First-principles data

PBEsol ΔSCF on r2SCAN+rVV10 geometries run on bare, unpassivated (110) NiAl, surface Ni atom (bonded to 6 Al and 4 Ni, and to 2 C of the adsorbate; 0.1 Å above the adsorbate-free surface's top heavy atom; one of 2 alike) beside intact adsorbed C2H2, at a coverage of 1.08/nm² (remark: its lab check passed, but had no case like this) finished: Ni 2p3/2 core-electron binding energy (CEBE) from E_F on a scale anchored to one measured line = 852.58 eV, E_B(Ni 2p3/2) − E_B(substrate Ni 2p3/2) = -0.29 eV